formula & space group & case & theory & remark & surface energy [J/m2] & experiment \\
\hline
tetragonal As2 In3 N1 & I$\bar{4}$m2, tetragonal & (100) face, thickness t = 8.1 Å & PBEsol & - & 0.53 & - \\
orthorhombic C1 Li1 & Immm, orthorhombic & (100) face, thickness t = 7.3 Å & r2SCAN & - & 0.57 & - \\
rhombohedral Co1 Cu1 & R$\bar{3}$m, rhombohedral & (11$\bar{2}$0) face, thickness t = 8.6 Å & PBEsol & - & 2.34 & - \\
rhombohedral Cu2 Ga1 Sr1 & R$\bar{3}$m, rhombohedral & (11$\bar{2}$0) face, thickness t = 6.4 Å & revPBE+D3(BJ) & doubtful: it includes the strain energy of another functional's geometry & 1.39 & - \\
trigonal ordered Sn$_{1.5}$Ge$_{0.5}$C & P3m1, trigonal & (11$\bar{2}$0) face, thickness t = 5.7 Å & r2SCAN & - & 0.56 & - \\
orthorhombic Al2 Ce1 La1 Si2 & Imm2, orthorhombic & (010) face, thickness t = 4.3 Å & PBE & - & 1.17 & - \\
TiNbO4 & Cmmm & (100) surface, 13.2 Å film & r2SCAN & - & 0.79 & - \\
SrMg$_2$ Laves phase & - & (10$\bar{1}$0) face, thickness t = 16.8 Å & PET-MAD-S 1.6 (machine-learned potential) & - & 0.58 & - \\
NiAg3 & P4/mmm & (110) surface, 4.0 Å film & SevenNet-l3i5 (machine-learned potential) & - & 1.05 & - \\
alpha-Bi2O3 & P21/c & (010) surface, 4.0 Å film & PBEsol & - & 0.30 & - \\
tetragonal sodium tetrathiostannate (Na$_4$SnS$_4$) & P$\bar{4}$2$_1$c, tetragonal & (001) face, thickness t = 6.9 Å & LDA & doubtful: it includes the strain energy of another functional's geometry & 0.46 & - \\
AuCuSn2 & P-6m2 & (11-20) surface, 4.2 Å film & r2SCAN & doubtful: it includes the strain energy of another functional's geometry & 0.72 & - \\
alpha-tantalum & - & (110) face, thickness t = 11.7 Å & MACE-MPA-0 (machine-learned potential) & - & 2.21 & Ta (bcc, Im-3m): mean surface energy 2.8 J/m² \\
trigonal Al2 Ni3 Ti1 & P$\bar{3}$m1, trigonal & (11$\bar{2}$0) face, thickness t = 4.1 Å & MEAM (force field) & - & 1.87 & - \\
alpha-quartz germanium dioxide & P3$_1$21, trigonal & (0001) face, thickness t = 7.7 Å & r²SCAN+rVV10 & doubtful: it includes the strain energy of another functional's geometry & 1.00 & - \\
hexagonal gadolinium oxide & - & (0001) face, thickness t = 17.5 Å & PBEsol & - & 0.86 & - \\
LaSi2TaO8 & I-4m2 & (100) surface, 3.4 Å film & r2SCAN & - & 0.95 & - \\
orthorhombic Nb1 W1 & Cmmm, orthorhombic & (010) face, thickness t = 6.8 Å & PBE & - & 2.76 & - \\
TaIrSi2 & Pmn21 & (010) surface, 11.2 Å film & revPBE & doubtful: it includes the strain energy of another functional's geometry & 1.66 & - \\
trigonal Cd1 H2 Sn1 Sr1 & P3m1, trigonal & (11$\bar{2}$0) face, thickness t = 14.2 Å & r2SCAN & - & 0.54 & - \\
tetragonal Co1 Cu2 Ni2 & I4/mmm, tetragonal & (110) face, thickness t = 5.2 Å & PBEsol & - & 2.36 & - \\
NiAs-type vanadium phosphide & - & (10$\bar{1}$0) face, thickness t = 5.3 Å & SevenNet-0 (machine-learned potential) & - & 1.26 & - \\
orthorhombic Al1 Ga1 P3 Tl1 & Imm2, orthorhombic & (010) face, thickness t = 8.0 Å & LDA & doubtful: it includes the strain energy of another functional's geometry & 0.85 & - \\
orthorhombic ordered Hf$_{0.5}$Zr$_{0.5}$As$_2$ & Pmn2$_1$, orthorhombic & (100) face, thickness t = 5.5 Å & PET-OMat-S (machine-learned potential) & - & 1.16 & - \\